[r2SCAN] a-InGaZnO4 obtained at a quenching rate of 270 K ps⁻¹, O atom (bonded to 1 In and 2 Ga; 1.66 Å from the defect) at interstitial H (charge +1; as a hydroxyl; nearest metals Zn at 2.3 Å, Zn at 2.4 Å, Ga at 2.5 Å, Ga at 2.8 Å and In at 3.2 Å) (remark: such values missed their lab check; a learned potential made the glass): quadrupole coupling C_Q of ¹⁷O = 5.12 MHz, field-gradient asymmetry η = 0.30
[r2SCAN with semicore states] a-In–Ga–Zn–O with cation ratio In:Ga:Zn = 3:1:2, O atom (bonded to 3 In at 2.03 to 2.20 Å), quenched, defect-free, sample ID 6 (remark: such values missed their lab check; a learned potential made the glass): quadrupole coupling C_Q of ¹⁷O = 3.02 MHz
[HSE06 on r2SCAN geometries] a-In–Ga–Zn–O with cation ratio In:Ga:Zn = 1:3:6, O atom (neighbours Ga at 1.82 Å (which has 4 O), Zn at 1.87 Å (4 O), Zn at 1.90 Å (4 O); 2.68 Å from the defect) at interstitial H (charge -1; as H on metal; nearest metals Zn at 1.6 Å, Zn at 1.6 Å, In at 2.7 Å, Zn at 3.1 Å and Zn at 3.2 Å) (remark: such values missed their lab check; a learned potential made the glass; usually not the lowest form at this charge; includes a lasting rearrangement of the glass): quadrupole coupling C_Q of ¹⁷O = 4.82 MHz, field-gradient asymmetry η = 0.31
[LAK on r2SCAN geometries] a-In–Ga–Zn–O with cation ratio In:Ga:Zn = 1:1:2, O atom (bonded to 2 Ga and 1 Zn at 1.83 to 1.93 Å), quenched, defect-free, sample ID 5 (remark: such values missed their lab check; a learned potential made the glass): quadrupole coupling C_Q of ¹⁷O = 4.40 MHz
[HSE06 on r2SCAN geometries] a-In–Ga–Zn–O with cation ratio In:Ga:Zn = 1:4:1, O atom (bonded to 2 Ga and 1 Zn at 1.83 to 1.90 Å), quenched, defect-free, sample ID 1 (remark: such values missed their lab check; a learned potential made the glass; the sign means little, as η is near 1): quadrupole coupling C_Q of ¹⁷O = -5.02 MHz
[HSE06 on r2SCAN geometries] a-In–Ga–Zn–O with cation ratio In:Ga:Zn = 2:1:1, O atom (bonded to 3 In and 1 Ga at 1.88 to 2.39 Å), quenched, defect-free, sample ID 5 (remark: such values missed their lab check; a learned potential made the glass; the sign means little, as η is near 1): quadrupole coupling C_Q of ¹⁷O = -1.47 MHz
[LAK on r2SCAN geometries] amorphous In-Ga oxide (In:Ga = 3:1), O atom (bonded to 4 In at 2.08 to 2.60 Å), defect-free, quenched sample 3 (remark: such values missed their lab check; a learned potential made the glass): quadrupole coupling C_Q of ¹⁷O = 2.60 MHz
[HSE06 on r2SCAN geometries] amorphous In-Ga mixed oxide with a molar In-to-Ga ratio of 1:2, O atom (bonded to 1 In and 3 Ga; to 1 In and 2 Ga without the defect; 3.75 Å from the defect) at an O vacancy (charge +2; the missing O was bonded to 2 In and 2 Ga; nearest metals In at 2.1 Å, Ga at 2.4 Å, Ga at 2.5 Å, In at 2.5 Å and Ga at 3.6 Å) (remark: such values missed their lab check; a learned potential made the glass): quadrupole coupling C_Q of ¹⁷O = 2.71 MHz
[HSE06 on r2SCAN geometries] amorphous Ga-Zn mixed oxide with a molar Ga-to-Zn ratio of 1:5, O atom (bonded to 4 Zn; 3.34 Å from the defect) at an O vacancy holding one H (charge +1; as H on metal; the missing O was bonded to 4 Zn; nearest metals Zn at 1.8 Å, Zn at 1.9 Å, Zn at 1.9 Å, Zn at 2.7 Å and Ga at 3.8 Å) (remark: such values missed their lab check; a learned potential made the glass; the sign means little, as η is near 1): quadrupole coupling C_Q of ¹⁷O = 2.08 MHz
[r2SCAN with semicore states] amorphous In-Zn mixed oxide with a molar In-to-Zn ratio of 2:1, O atom (bonded to 3 In and 1 Zn at 1.95 to 2.55 Å), quenched, defect-free, sample ID 2 (remark: such values missed their lab check; a learned potential made the glass): quadrupole coupling C_Q of ¹⁷O = 2.50 MHz
[LAK on r2SCAN geometries] a-In–Ga–Zn–O with cation ratio In:Ga:Zn = 1:2:1, O atom (bonded to 2 In, 1 Ga and 1 Zn at 1.87 to 2.48 Å), quenched, defect-free, sample ID 4 (remark: such values missed their lab check; a learned potential made the glass; the sign means little, as η is near 1): quadrupole coupling C_Q of ¹⁷O = 2.65 MHz
[r2SCAN] a-In–Ga–Zn–O with cation ratio In:Ga:Zn = 2:2:1, O atom (bonded to 2 In and 1 Ga at 1.89 to 2.09 Å), quenched, defect-free, sample ID 2 (remark: such values missed their lab check; a learned potential made the glass): quadrupole coupling C_Q of ¹⁷O = 6.02 MHz, field-gradient asymmetry η = 0.32
[HSE06 on r2SCAN geometries] amorphous In-Ga mixed oxide with a molar In-to-Ga ratio of 2:1, O atom (bonded to 1 In and 2 Ga; 3.04 Å from the defect) at an O vacancy (charge +2; the missing O was bonded to 3 In and 1 Ga; nearest metals Ga at 2.1 Å, In at 2.4 Å, In at 2.6 Å, Ga at 3.2 Å and In at 3.3 Å) (remark: such values missed their lab check; a learned potential made the glass): quadrupole coupling C_Q of ¹⁷O = 4.06 MHz
[r2SCAN] amorphous Ga2O3, O atom (bonded to 3 Ga at 1.86 to 1.97 Å), defect-free, quenched sample 1 (remark: such values missed their lab check; a learned potential made the glass): quadrupole coupling C_Q of ¹⁷O = 3.75 MHz, field-gradient asymmetry η = 0.73
[HSE06 on r2SCAN geometries] amorphous In-Ga-Zn oxide (In:Ga:Zn = 4:2:3), O atom (bonded to 2 In and 2 Zn at 1.94 to 2.21 Å), defect-free, quenched sample 5 (remark: such values missed their lab check; a learned potential made the glass): quadrupole coupling C_Q of ¹⁷O = -2.64 MHz
[r2SCAN] amorphous In-Ga mixed oxide with a molar In-to-Ga ratio of 1:5, O atom (bonded to 4 Ga; 2.63 Å from the defect) at interstitial H (charge +1; as a hydroxyl; nearest metals Ga at 2.4 Å, Ga at 2.5 Å, In at 2.7 Å, Ga at 2.8 Å and Ga at 3.0 Å) (remark: such values missed their lab check; a learned potential made the glass): quadrupole coupling C_Q of ¹⁷O = -2.71 MHz, field-gradient asymmetry η = 0.60
[r2SCAN] amorphous In-Ga-Zn oxide (In:Ga:Zn = 4:1:1), O atom (bonded to 1 In, 1 Ga and 1 Zn; 3.72 Å from the defect) at an O vacancy (charge +2; the missing O was bonded to 1 In, 1 Ga and 2 Zn; nearest metals In at 2.3 Å, Zn at 2.4 Å, Zn at 2.5 Å, Ga at 3.1 Å and Zn at 3.2 Å) (remark: such values missed their lab check; a learned potential made the glass; includes a lasting rearrangement of the glass): quadrupole coupling C_Q of ¹⁷O = 5.26 MHz, field-gradient asymmetry η = 0.43
[r2SCAN] amorphous In2O3, O atom (bonded to 4 In; 2.74 Å from the defect) at an O vacancy holding one H (charge -1; as H on metal; the missing O was bonded to 3 In; nearest metals In at 1.8 Å, In at 1.9 Å, In at 2.2 Å, In at 3.5 Å and In at 3.5 Å) (remark: such values missed their lab check; a learned potential made the glass; it may ionize in a larger cell; metals trap two of the electrons, and in HSE06 such forms are almost never as stable as charge +1): quadrupole coupling C_Q of ¹⁷O = -2.67 MHz, field-gradient asymmetry η = 0.39
[HSE06 on r2SCAN geometries] amorphous In-Ga-Zn oxide (In:Ga:Zn = 10:1:1), O atom (bonded to 2 In, 1 Ga and 1 Zn; 3.18 Å from the defect) at interstitial H (charge -1; as H on metal; nearest metals In at 1.8 Å, In at 2.0 Å, Ga at 3.2 Å, In at 3.3 Å and Zn at 3.5 Å) (remark: such values missed their lab check; a learned potential made the glass; usually not the lowest form at this charge): quadrupole coupling C_Q of ¹⁷O = 3.32 MHz
[HSE06 on r2SCAN geometries] amorphous In-Zn mixed oxide with a molar In-to-Zn ratio of 1:1, O atom (bonded to 3 In and 1 Zn at 1.95 to 2.28 Å), quenched, defect-free, sample ID 2 (remark: such values missed their lab check; a learned potential made the glass): quadrupole coupling C_Q of ¹⁷O = -2.17 MHz
[r2SCAN] a-In–Ga–Zn–O with cation ratio In:Ga:Zn = 5:1:6, O atom (bonded to 4 Zn; 3.30 Å from the defect) at an O vacancy holding one H (charge -1; as H on metal; the missing O was bonded to 1 In, 1 Ga and 1 Zn; nearest metals Ga at 1.8 Å, Zn at 2.1 Å, In at 2.7 Å, In at 3.0 Å and Zn at 3.0 Å) (remark: such values missed their lab check; a learned potential made the glass; it may ionize in a larger cell; metals trap two of the electrons, and in HSE06 such forms are almost never as stable as charge +1; includes a lasting rearrangement of the glass): quadrupole coupling C_Q of ¹⁷O = 2.12 MHz, field-gradient asymmetry η = 0.87
[HSE06 on r2SCAN geometries] amorphous In-Zn mixed oxide with a molar In-to-Zn ratio of 1:3, O atom (bonded to 2 In and 2 Zn; 3.86 Å from the defect) at an O vacancy holding two H (charge +2; as one H on metal and a hydroxyl; the missing O was bonded to 1 In and 3 Zn; nearest metals Zn at 2.0 Å, Zn at 2.3 Å, Zn at 2.4 Å, In at 2.4 Å and Zn at 3.2 Å) (remark: such values missed their lab check; a learned potential made the glass): quadrupole coupling C_Q of ¹⁷O = 1.03 MHz
[r2SCAN] a-In–Ga–Zn–O with cation ratio In:Ga:Zn = 2:1:2, O atom (neighbours Ga at 1.85 Å (which has 4 O), Ga at 1.93 Å (5 O), In at 2.23 Å (5 O); 2.57 Å from the defect) at an O vacancy (charge 0; the missing O was bonded to 1 In, 1 Ga and 1 Zn; nearest metals Zn at 1.7 Å, In at 1.8 Å, Ga at 2.4 Å, Zn at 2.9 Å and In at 3.2 Å) (remark: such values missed their lab check; a learned potential made the glass): quadrupole coupling C_Q of ¹⁷O = 4.79 MHz, field-gradient asymmetry η = 0.51